Calculated properties

When neutral W_Mo in MoWO6 [P4mm] (32-atom supercell) is calculated with PW91, the calculated energy of the lowest unoccupied state relative to the highest occupied state is 0.136 eV.
We ran DFT-PBE on the (100) surface of CuSnO2 [I4mm] (7.7 Å film) (remark: doubtful: it includes the strain energy of another functional's geometry) and found that its surface energy γ is 0.43 J m⁻².
We ran PBE+D3(BJ) on a free-standing 2D crystal of GeSSe [P3m1] (number of layers: 2) (remark: doubtful) and found that its work function is 5.92 eV.
When In4Te2SeS [Pm] is calculated with vdW-DF (remark: doubtful: it includes the strain energy of another functional's geometry), the E_form is -0.42 eV/atom.